{"compound": "tetragonal IrMnRh2", "space_group": "P4/mmm", "method": "r2SCAN with spin–orbit coupling", "magnetic anisotropy constant [MJ/m³]": 7.19, "magnetic anisotropy energy [meV per magnetic atom]": 2.5}
{"compound": "hexagonal GeMn", "space_group": "P63/mmc", "method": "r2SCAN with spin–orbit coupling", "magnetic anisotropy constant [MJ/m³]": -0.057, "magnetic anisotropy energy [meV per magnetic atom]": -0.012}
{"compound": "monoclinic CoFeNi4", "space_group": "P21/m", "method": "r2SCAN with spin–orbit coupling", "magnetic anisotropy constant [MJ/m³]": 0.19, "magnetic anisotropy energy [meV per magnetic atom]": 0.012, "magnetic anisotropy field [T]": 0.34, "magnetic hardness parameter": 0.35, "bound on the energy product [kJ/m³]": 279}
{"compound": "tetragonal MoNi6Pd", "space_group": "P4/mmm", "method": "r2SCAN with spin–orbit coupling", "magnetic anisotropy constant [MJ/m³]": 0.25, "magnetic anisotropy energy [meV per magnetic atom]": 0.14}
{"compound": "cubic Nb3V", "space_group": "Fm-3m", "method": "r2SCAN with spin–orbit coupling", "magnetic anisotropy constant [MJ/m³]": -0.13, "magnetic anisotropy energy [meV per magnetic atom]": -0.058}
{"compound": "rhombohedral CaHfMn2O6", "space_group": "R3", "method": "r2SCAN with spin–orbit coupling", "magnetic anisotropy constant [MJ/m³]": -0.0063, "magnetic anisotropy energy [meV per magnetic atom]": -0.0023}
{"compound": "orthorhombic CoNi2", "space_group": "Cmcm", "method": "r2SCAN with spin–orbit coupling", "magnetic anisotropy constant [MJ/m³]": 0.51, "magnetic anisotropy energy [meV per magnetic atom]": 0.034, "magnetic anisotropy field [T]": 1.0, "magnetic hardness parameter": 0.64, "bound on the energy product [kJ/m³]": 309}
{"compound": "HfV2Se6", "space_group": "C2/m", "method": "r2SCAN with spin–orbit coupling", "magnetic anisotropy constant [MJ/m³]": 0.052, "magnetic anisotropy energy [meV per magnetic atom]": 0.033}
{"compound": "orthorhombic AlCr4Ga", "space_group": "Cmmm", "method": "r2SCAN with spin–orbit coupling", "magnetic anisotropy constant [MJ/m³]": 0.12, "magnetic anisotropy energy [meV per magnetic atom]": 0.015}
{"compound": "trigonal FeS4Ta2", "space_group": "P-3m1", "method": "r2SCAN with spin–orbit coupling", "magnetic anisotropy constant [MJ/m³]": 1.46, "magnetic anisotropy energy [meV per magnetic atom]": 1.1}
{"compound": "La2FeCo3Si4", "space_group": "P-4m2", "method": "r2SCAN with spin–orbit coupling", "magnetic anisotropy constant [MJ/m³]": 0.12, "magnetic anisotropy energy [meV per magnetic atom]": 0.031}
{"compound": "rhombohedral Co8FeZr3", "space_group": "R3m", "method": "r2SCAN with spin–orbit coupling", "magnetic anisotropy constant [MJ/m³]": 0.0030, "magnetic anisotropy energy [meV per magnetic atom]": 0.0003}
{"compound": "Heusler Fe2SnTi", "space_group": "Fm-3m", "method": "r2SCAN with spin–orbit coupling", "magnetic anisotropy constant [MJ/m³]": 0.42, "magnetic anisotropy energy [meV per magnetic atom]": 0.076}
{"compound": "hexagonal AlRu3Y2", "space_group": "P63/mmc", "method": "r2SCAN with spin–orbit coupling", "magnetic anisotropy constant [MJ/m³]": 1.25, "magnetic anisotropy energy [meV per magnetic atom]": 0.28, "magnetic anisotropy field [T]": 14, "magnetic hardness parameter": 5.47, "bound on the energy product [kJ/m³]": 10}
{"compound": "orthorhombic Co7Ni3", "space_group": "Amm2", "method": "r2SCAN with spin–orbit coupling", "magnetic anisotropy constant [MJ/m³]": 0.084, "magnetic anisotropy energy [meV per magnetic atom]": 0.0056, "magnetic anisotropy field [T]": 0.13, "magnetic hardness parameter": 0.20, "bound on the energy product [kJ/m³]": 155}
{"compound": "orthorhombic Ni3Pt3Sc2", "space_group": "Pmmm", "method": "r2SCAN with spin–orbit coupling", "magnetic anisotropy constant [MJ/m³]": 0.60, "magnetic anisotropy energy [meV per magnetic atom]": 0.14}